DFT results

Formula  Symmetry  System  Theory  Remark  Result
NbBi  I4<sub>1</sub>md  -  PBE  -  lowest zone-center optical phonon frequency (negative if imaginary) 81.97 cm⁻¹
PtNiSi<sub>2</sub>  Pmn2<sub>1</sub>  lattice parameters set to PtPdSi<sub>2</sub> values  PBEsol  -  electronic density of states near the Fermi level (within about 0.2 eV) 0.327 states/eV per atom
monoclinic InAgCl4  C2/m, no. 12  -  WC  -  electron effective mass 0.46 m_e
ScGaAs<sub>2</sub>  R-3m  -  PBEsol  -  density 5.632 g/cm^3; ⟨d<sub>NN</sub>⟩ 2.674 Å; cell length a 3.751 Å; c-axis lattice parameter 19.20 Å; average distance from the As site to its 6 nearest neighbors 2.693 Å
ordered Sn<sub>0.1</sub>Si<sub>0.9</sub>  R3m  -  PET-OMat-S (machine-learned potential)  -  G<sub>VRH</sub> 51.85 GPa; Hill-averaged Young's modulus 127.0 GPa; C<sub>11</sub> 150.3 GPa; C<sub>12</sub> 40.11 GPa; C<sub>13</sub> 35.74 GPa; C<sub>33</sub> 168.8 GPa
ordered In<sub>0.875</sub>Ga<sub>0.125</sub>As  Pm  -2.25% (001) biaxial strain  MACE-MPA-0 (machine-learned potential)  -  atomic volume 28.1 A^3/atom
TaTiC2  P4/mmm  -  MACE-MPA-0 (machine-learned potential)  -  atomic volume 10.7 A^3/atom
ordered Cd<sub>0.2</sub>Hg<sub>0.4</sub>Zn<sub>0.4</sub>Te  Imm2  ε_[100] = +0.75%, uniaxial  PBEsol  without LO-TO splitting  highest phonon wavenumber at q = 0 (without LO–TO splitting) 176 cm⁻¹
Pb<sub>3</sub>SnSeTe<sub>3</sub>  P4/mmm  ε_[110] = -0.5%, uniaxial  GFN1-xTB (tight binding)  -  atomic volume 27.7 A^3/atom
YInAl<sub>2</sub>O<sub>6</sub>  Cm  -  PBE  -  computed E<sub>g</sub> (direct) 3.242 eV
Fe2CoPd3Ni2  Pmmm  -  AM05  -  net magnetization 1.26 Bohr magnetons per atom
Hg6STe5  Cm  -  Stillinger-Weber (force field)  -  B<sub>0</sub> 45 GPa